Computed values

- amorphous SiO2 with 4.1 OH per nm², Si atom (in C7H20NSi, which has no bond to the surface; bonded to 3 C and N) of reacted SiMe3(NEt2) (turned into C7H20NSi (with H from the slab, with no bond to the surface)), coverage 0.69 per nm²: HSE06 ΔSCF on r²SCAN+rVV10 geometries (remark: not checked against measurements; one small patch, and a learned potential made the glass; the surface is metastable, as it has a lower form; other products may be lower) core-level Si 2p3/2 binding-energy shift (relative to Si bonded to N and 3 C in gaseous SiMe3(NEt2)) 1.08 eV